crystal & space group & system & functional & remark & result \\
\hline
Cu2PtNi & R3m & - & DFT (PBEsol) & - & N(E) within ~0.2 eV of E$_F$ 0.898 states/eV per atom; average band velocity magnitude at E$_F$ 3.440 10⁵ m/s; maximum local spin moment 0.307 μ_B; Drude ħω_p (rms average over x, y and z) 5.705 eV; in-plane Drude plasma frequency 6.038 eV; ħω_p,c 4.972 eV \\
CuZr & Pm$\bar{3}$m, no. 221 & - & PW91 & - & N(E) within ~0.2 eV of E$_F$ 1.315 states/eV per atom; average band velocity magnitude at E$_F$ 3.071 10⁵ m/s \\
strontium aluminum niobate & P4/mmm, no. 123 & - & r2SCAN meta-GGA & doubtful & electron effective mass m* 0.44 m_0 \\
ordered Zn$_{0.5}$Hg$_{0.5}$I$_2$ & P$\bar{4}$m2, no. 115 & -2.4% biaxial strain in the (001) plane & PBE+D3(BJ) & - & strain perpendicular to the (001) plane 2.718 % \\